The reaction Si-O + H2S → Si-SH + H-O of one molecule with one Si-O bond in organosilicate glass (SiCOH) with one methyl group to three Si (modelled as Si30C10O55H30) (at one 1.63 Å bond picked for a low transition state, with the attacked Si bonded to 4 O, and the leaving O to 2 Si at an angle of 126° to the bond, before the molecule comes) was studied in r2SCAN+rVV10 (remark: the glass is a bond-switching model), where its Bader charge of the attacked Si equals 3.26 e and its Bader charge of the leaving O equals -1.63 e. Within r2SCAN+rVV10, the reaction Si-OH + HBr → Si-Br + H2O of one molecule with one Si-OH bond in amorphous Si36O75H6 cell representing SiO2 with one OH per six silicon atoms (at one 1.62 Å bond picked for a low transition state, with the attacked Si bonded to 4 O, and the leaving O to 1 H and 1 Si at an angle of 124° to the bond, with the molecule beside it, before it reacts) (remark: the glass is a bond-switching model) is found to have a Bader charge of the attacked Si of 3.26 e, a Bader charge of the leaving O of -1.46 e, a Bader charge of the molecule's Br of -0.10 e and a Bader charge of the transferred H of 0.15 e. The reaction Si-O + HCl → Si-Cl + H-O of one molecule with one Si-O bond in a-SiOCN (11 at.% H, Si40O40N18C10H14 supercell) (at one 1.63 Å bond picked for a low transition state and for a low product, with the attacked Si bonded to 4 O, and the leaving O to 2 Si at an angle of 144° to the bond, in the product) was studied in r2SCAN+rVV10 (remark: the glass is a bond-switching model), where its Bader charge of the attacked Si equals 3.19 e, its Bader charge of the leaving O equals -1.47 e, its Bader charge of the molecule's Cl equals -0.77 e and its Bader charge of the transferred H equals 0.65 e. Within r2SCAN+rVV10, the reaction Si-CH3 + CH3OH → Si-OCH3 + CH4 of one molecule with one Si-CH3 bond in hydrogenated amorphous silicon carbide (a-SiC:H, 42 at.% H, Si40C44H60 cell) (site: 1.88 Å Si–C bond (typical), attacked Si CN 4 (C), leaving C with 3 H and 1 Si neighbours at 106°, 108° and 120° to the bond, transition state) (remark: the glass is a bond-switching model) is found to have a Bader charge of the attacked Si of 2.77 e, a Bader charge of the leaving C of -0.52 e, a Bader charge of the molecule's O of -1.33 e and a Bader charge of the transferred H of 0.59 e. Within r2SCAN+rVV10, the reaction Si-Si + HCl → Si-Cl + H-Si of one molecule with one Si-Si bond in a-Si:H with C_H = 10 at.% (simulation cell: H12Si108) (at one 2.41 Å bond picked as typical, with the attacked Si bonded to 4 Si, and the leaving Si to 4 Si at angles of 90°, 107° and 118° to the bond, in the product) (remark: a learned potential made the glass) is found to have a Bader charge of the attacked Si of 0.31 e, a Bader charge of the leaving Si of 0.53 e, a Bader charge of the molecule's Cl of -0.80 e and a Bader charge of the transferred H of -0.64 e. Within r2SCAN+rVV10, the reaction Si-O + H2 → Si-H + H-O of one molecule with one Si-O bond in standard-density a-SiO2 network prepared by the bond-switch technique (unreacted host alone, at one 1.62 Å bond selected for a low saddle-point energy, between the attacked Si (bonded to 4 O) and the leaving O (bonded to 2 Si, bond angle 122°)) (remark: the glass is a bond-switching model) is found to have a Bader charge of the attacked Si of 3.26 e and a Bader charge of the leaving O of -1.61 e. Within r2SCAN+rVV10, the reaction Si-CH3 + CH3OH → Si-OCH3 + CH4 of one molecule with one Si-CH3 bond in porous organosilicate glass (SiCOH) with a CH3:Si ratio of 2:3 (Si27C18O45H54 model) (post-reaction structure, single representative site, starting from Si-C length 1.84 Å, attacked Si coordination 3 O + 1 C, leaving C coordination 3 H + 1 Si, angles at C of 109, 111 and 112 deg to the bond) (remark: the glass is a bond-switching model) is found to have a Bader charge of the attacked Si of 3.26 e and a Bader charge of the molecule's O of -1.39 e. Within r2SCAN+rVV10, the reaction Si-O + H2 → Si-H + H-O of one molecule with one Si-O bond in amorphous SiOₓ with x = 1.75 (modelled as Si40O70) (at one 1.65 Å bond picked for a low transition state, with the attacked Si bonded to 2 O and 2 Si, and the leaving O to 2 Si at an angle of 146° to the bond, at the transition state) (remark: the glass is a bond-switching model) is found to have a Bader charge of the attacked Si of 1.96 e, a Bader charge of the leaving O of -1.53 e, a Bader charge of the molecule's attacking H of -0.56 e and a Bader charge of the transferred H of 0.55 e. Within r2SCAN+rVV10, the reaction Si-O + CH3OH → Si-OCH3 + H-O of one molecule with one Si-O bond in CH2-bridged OSG (SiCOH) with CH2 at 25% of the bridging sites (modeled as Si32C16O48H32) (unreacted host alone, at one 1.63 Å bond selected for a low saddle-point energy, between the attacked Si (bonded to 4 O) and the leaving O (bonded to 2 Si, bond angle 134°)) (remark: the glass is a bond-switching model) is found to have a Bader charge of the attacked Si of 3.27 e and a Bader charge of the leaving O of -1.63 e.